{"compound": "hexagonal LaRh₃Ga₂", "space_group": "P6/mmm", "method": "r2SCAN", "mass per unit volume [g/cm3]": 9.29, "formation energy with respect to competing phases [meV per atom]": -70, "cohesive energy [eV per atom]": 5.19, "DOS(E_F) [per eV per atom]": 0.53}
{"compound": "rhombohedral Rb₂BaFeCrO₈", "space_group": "R3m", "method": "r2SCAN+U", "ΔH_f [eV per atom]": -1.93}